Calculated properties

Crystal; Symmetry; Theory; Volume per atom [Å3/atom]
hexagonal SiSn; P6₃mc; PET-OMat-S (machine-learned potential); 28.0